Calculated properties

According to r²SCAN+rVV10, MgWMo2Se6 in Cmcm has a theoretical density of 6.99 g/cc, an E_hull (compound itself excluded from the hull) of 288 meV/atom and a crystal binding energy relative to isolated atoms of 4.39 eV atom⁻¹.